Calculated properties

According to r2SCAN, Ni$_{8}$Mn$_{4}$OS$_{11}$ (P6$_{3}$mc, #186) has a ΔH$_{f}$ of -0.71 eV atom⁻¹.
At the r2SCAN+U+rVV10 level, MnZrF6 (R-3) shows a ΔH$_{f}$ of -3.62 eV atom⁻¹.
According to r2SCAN, ScZr$_{4}$B$_{6}$C$_{2}$ (R-3m, #166) has a ΔH$_{f}$ of -0.98 eV atom⁻¹.
At the r2SCAN level, wurtzite BeO shows a ΔH$_{f}$ of -2.98 eV atom⁻¹. In experiments on it, the formation enthalpy is -145.7 kcal/mol, or -3.159 eV/atom (bromellite).
At the r2SCAN+U level, sodium nickel oxide (NaNi$_{2}$O$_{4}$) (P2$_{1}$/m, #11) shows a ΔH$_{f}$ of -1.16 eV atom⁻¹.
At the r2SCAN+rVV10 level, indium tin oxide (In$_{3}$SnO$_{6}$) (R-3, #148) shows a ΔH$_{f}$ of -1.82 eV atom⁻¹.
According to r2SCAN, Na$_{7}$LuSeS (P3m1, #156) has a ΔH$_{f}$ of -0.76 eV atom⁻¹.
According to PBEsol, tantalum vanadium oxide (TaV$_{7}$O) (I-4m2, #119) has a ΔH$_{f}$ of -0.49 eV atom⁻¹.
According to r2SCAN, B$_{2}$P$_{2}$O$_{7}$F$_{2}$ (P1, #1) has a ΔH$_{f}$ of -2.56 eV atom⁻¹.
According to r2SCAN, neodymium bismuth hafnium oxide (NdBiHf$_{2}$O$_{7}$) (Cc, #9) has a ΔH$_{f}$ of -3.23 eV atom⁻¹.
At the HSE06+D3 level, strontium bismuth oxide (SrBi$_{2}$O$_{4}$) (R-3m, #166) shows a ΔH$_{f}$ of -1.67 eV atom⁻¹.
At the HSE06 level, wurtzite-derived MgGeN$_{2}$ shows a ΔH$_{f}$ of -0.63 eV atom⁻¹.
At the HSE06+D3 level, indium aluminum bismuth antimonide (InAl$_{4}$Bi$_{2}$Sb$_{3}$) (C2, #5) shows a ΔH$_{f}$ of -0.07 eV atom⁻¹.
At the r2SCAN level, hR24-WB3 (R-3m) shows a ΔH$_{f}$ of -0.31 eV atom⁻¹.
At the r2SCAN+U level, Cu4CoTa3O12 (R3) shows a ΔH$_{f}$ of -2.04 eV atom⁻¹.
According to r2SCAN, strontium nickel hydride (SrNiH$_{3}$) (P6$_{3}$/mmc, #194) has a ΔH$_{f}$ of -0.42 eV atom⁻¹.